DFT results

Calculations on Al(C2H5)Cl2(ads) on Al3Ti(110) with Al termination with r2SCAN+rVV10//rev-vdW-DF2 (remark: the same calculation in rev-vdW-DF2 missed its lab check on binding energies) yield a harmonic Gibbs free energy of adsorption at 10 Pa and 200 °C of -0.57 eV, a harmonic Gibbs free energy of adsorption at 10 Pa and 300 °C of -0.30 eV and a harmonic Gibbs free energy of adsorption at 10 Pa and 400 °C of -0.03 eV.

With DD-PBE0, we obtain for interstitial O in amorphous In-Ga oxide (In:Ga = 3:1) (at a site where it rests at charge 0 as a peroxide ion, with O bonded to Ga at 1.96 Å, In at 2.20 Å, and O bonded to Ga at 1.88 Å, In at 2.56 Å, Fermi level at the conduction band minimum, against ½O2) (remark: a learned potential made the glass; not checked against measurements, and a related check on crystals missed; a single hole may be bound too weakly; one site in one model) an E_f (q = -1) of 0.30 eV.

With r²SCAN, we obtain for an O atom (bonded to 2 Ga and 1 Zn; 3.48 Å from the defect) at interstitial H (charge -1; as a hydroxyl; nearest metals Zn at 2.3 Å, In at 2.6 Å, In at 2.7 Å, In at 2.8 Å and Ga at 2.9 Å) in amorphous InGaZnO4 of low density (4.75 g/cm³) (remark: not checked against measurements; a learned potential made the glass; metals trap two of the electrons, and in HSE06 such forms are almost never as stable as charge +1; includes a lasting rearrangement of the glass; without the cell's charged background, about 0.2 eV higher per unit of positive charge; with the core hole its sign may differ) an O 1s binding energy shift without final-state effects, relative to the O average in the defect-free film of 0.28 eV and an O 1s binding energy shift in the initial-state approximation, relative to the same atom without the defect of 0.05 eV.

With r2SCAN+rVV10, we obtain for trichloro(propyl)silane adsorbed on amorphous HfO2 with 6.7 OH per nm² (1.19 nm² cell) (remark: not checked against measurements; includes a rearrangement of the surface; one patch of a glass that a learned potential made) a molecular adsorption energy (negative if bound) of -0.95 eV.

With r2SCAN+rVV10, we obtain for monoclinic (P21/c) ZrO2 with In on 3.12% of the cation sites and Nb on 3.12% of the cation sites (stress-free, one quasi-random Zr30InNbO64 cell) an average Bader charge of In of 2.04 e, an average Bader charge of Zr of 2.68 e, an average Bader charge of Nb of 2.88 e and an average Bader charge of O of -1.33 e.

With CCSD(T)//ωB97X-D3(BJ), we obtain for the gas-phase electron-impact dissociative ionization e + GaHF2 → GaF2⁺ + H + 2e (remark: not checked against measurements) a thermodynamic energy threshold E_thr at 0 K of 12.69 eV.

With r2SCAN+rVV10, we obtain for the TiN(100)-supported Ni_3 cluster (bare support) (lowest-energy flat-lying configuration) a minimum Ni-Ni interatomic distance in the cluster of 2.31 Å, a d_min to surface N of 1.80 Å, a total Bader charge of the cluster of -0.42 e, a sum of the Hirshfeld spin moments of the cluster atoms of 0.0 μ_B and an adhesion energy of the cluster to the support, without cluster relaxation energy (positive = attractive) of 6.22 eV.

With transition-state theory on rev-vdW-DF2//r2SCAN+rVV10, we obtain for the reaction NiCp2 → C10H9Ni* + H* (by C-H scission; NiCp2 = bis(cyclopentadienyl)nickel) on bare Ru(0001) (1.01 nm² cell, gas at 10 Pa) (remark: this method missed its lab check on sticking probabilities; assumes that the H is carried off; crowded by its periodic images; the adsorbed molecule has a nearly broken bond) a base-10 logarithm of the per-site net rate in s⁻¹ at 150 °C, assuming no competing reactions of 4.3, a base-10 logarithm of the per-site net rate in s⁻¹ at 250 °C, assuming no competing reactions of 4.2, a base-10 logarithm of the per-site net rate in s⁻¹ at 350 °C, assuming no competing reactions of 4.2 and a base-10 logarithm of the per-site net rate in s⁻¹ at 450 °C, assuming no competing reactions of 4.2.

Calculations on a C substitutional on Si complexed with an Al substitutional on Si in α-quartz SiO2 [P3221, #154] (charge +1, spin 1, about C1 symmetry, nucleus: O with 1 Si at 1.61 Å and 1 Al at 1.69 Å, 3.37 Å from the atom with the most spin) with r2SCAN on HSE06 geometries yield a ¹⁷O nuclear quadrupole coupling e²Qq/h of -2.94 MHz and a ∫(ρ↑ − ρ↓) dV over the atom's Voronoi cell of 0.130 electrons.

Calculations on CaRh2Ge2 [I4/mmm] (r2SCAN structure) with r²SCAN yield a product of bulk resistivity and electron mean free path for current along a, with constant mean free path of 21.6 ×10⁻¹⁶ Ω m², a ρλ along the c axis at constant λ of 14.3 ×10⁻¹⁶ Ω m² and a product of bulk resistivity and electron mean free path ρ0λ (constant λ, conductivity averaged over directions) of 18.5 ×10⁻¹⁶ Ω m².

Calculations on gas-phase GaCl2(NC4H8) fragmenting into GaCl(NC4H8) and atomic chlorine (ligand: pyrrolidino) with r2SCAN-D4//ωB97X-D3(BJ) (remark: not checked against measurements) yield a bond dissociation energy D_0 of 4.30 eV.

With ωB97X-D3(BJ), we obtain for gaseous In(O2CH)3 (name: tris(formato)indium) a zero-point vibrational energy of 1.969 eV.

Calculations on one Kr atom in amorphous Al2O3 (at one cell's bottleneck, in a ring of 5 Al and 5 O atoms, centred 1.22 Å from the nearest atom of the undisturbed glass, closest contact Kr to O 2.44 Å, at the transition state) with r2SCAN+rVV10 (remark: a learned potential made the glass; bonds of the glass change) yield a guest harm. vib. freq. (highest, glass fixed) of 270 cm⁻¹ and a 2nd highest guest harmonic frequency in the frozen-host approximation of 170 cm⁻¹.

With RPBE//rev-vdW-DF2, we obtain for the reaction OSiO(a) → SiO(a) + O(a) on δ-Ni2Si(100), Ni termination, b < a < c axis convention an activation energy from the adsorbed reactant of 0.79 eV.

With r2SCAN on r2SCAN+rVV10 geometries, we obtain for a surface Ru atom (bonded to 6 Al and 4 Ru, and to N of the adsorbate; 0.1 Å above the adsorbate-free surface's top heavy atom) beside reacted Sn(NMe2)4 (split into C6H18N3Sn (on Al and Ru) and C2H6N (on Al and Ru)) on pristine RuAl(110) (adsorbed at a surface density of 1.00 × 10¹⁴ per cm²) (remark: other products may be lower) a ground-state partial charge on Ru from Bader analysis of -1.30 e and a Bader charge of Ru with the core hole (hole charge included) of -1.21 e.

Calculations on the reaction HfCl4 → HfCl3* + Cl* on Mo(110), with half a layer of O in threefold hollows (2×1) (1.12 nm² cell) with optB88-vdW//r2SCAN+rVV10 (remark: not checked against measurements) yield an energy of the adsorbed products relative to the separated reactants of -2.35 eV.